Simulation summary

HfZn (Pm-3m, No. 221) by DFT (r2SCAN) → reflectance (450 nm) 55 %, reflectance (550 nm) 58 %, reflectance (633 nm) 56 %, reflectance (650 nm) 56 %
CaIr6Al12 (R-3m) by DFT (r2SCAN) → reflectance (450 nm) 41 %, reflectance (550 nm) 42 %, reflectance (633 nm) 37 %, reflectance (650 nm) 36 %
La5RuTe4 (I4/m, No. 87) by r²SCAN+rVV10 → reflectance (450 nm) 35 %, reflectance (550 nm) 34 %, reflectance (633 nm) 30 %, reflectance (650 nm) 29 %
YRuRh (Imma, No. 74) by DFT (r2SCAN) → reflectance (450 nm) 61 %, reflectance (550 nm) 65 %, reflectance (633 nm) 68 %, reflectance (650 nm) 68 %
Ag6AuZn2 (C2/m, No. 12) by DFT (r2SCAN) → reflectance (450 nm) 72 %, reflectance (550 nm) 86 %, reflectance (633 nm) 89 %, reflectance (650 nm) 89 %
FeB-type YbAg by DFT (r2SCAN) → reflectance (450 nm) 64 %, reflectance (550 nm) 63 %, reflectance (633 nm) 69 %, reflectance (650 nm) 70 %
ScNi3Cu2 (P6/mmm, No. 191) by DFT (r2SCAN) → reflectance (450 nm) 49 %, reflectance (550 nm) 58 %, reflectance (633 nm) 65 %, reflectance (650 nm) 66 %
ScMgAu2Zn2 (P-3m1) by DFT (r2SCAN) → reflectance (450 nm) 49 %, reflectance (550 nm) 49 %, reflectance (633 nm) 60 %, reflectance (650 nm) 62 %
Y3Pd2In4 (P-6) by DFT (r2SCAN) → reflectance (450 nm) 49 %, reflectance (550 nm) 55 %, reflectance (633 nm) 52 %, reflectance (650 nm) 52 %
VNi9Zn2 (P4/mmm, No. 123) by DFT (r2SCAN) → reflectance (450 nm) 67 %, reflectance (550 nm) 70 %, reflectance (633 nm) 71 %, reflectance (650 nm) 72 %
Cu2InSn2 (C2/c, No. 15) by DFT (r2SCAN) → reflectance (450 nm) 80 %, reflectance (550 nm) 82 %, reflectance (633 nm) 81 %, reflectance (650 nm) 81 %
HfZrPt2Cu2In2 (P-4m2, No. 115) by DFT (r2SCAN) → reflectance (450 nm) 42 %, reflectance (550 nm) 43 %, reflectance (633 nm) 51 %, reflectance (650 nm) 53 %
Pd4In3Sn (Im-3m, No. 229) by DFT (r2SCAN) → reflectance (450 nm) 44 %, reflectance (550 nm) 63 %, reflectance (633 nm) 65 %, reflectance (650 nm) 66 %
titanium (R-3m, No. 166) by DFT (r2SCAN) → reflectance (450 nm) 53 %, reflectance (550 nm) 56 %, reflectance (633 nm) 60 %, reflectance (650 nm) 60 %
Nb4GaSiC2 (P-6m2) by DFT (r2SCAN) → reflectance (450 nm) 49 %, reflectance (550 nm) 48 %, reflectance (633 nm) 53 %, reflectance (650 nm) 53 %
Sc6PtZn5 (Cmmm) by DFT (r2SCAN) → reflectance (450 nm) 43 %, reflectance (550 nm) 47 %, reflectance (633 nm) 49 %, reflectance (650 nm) 50 %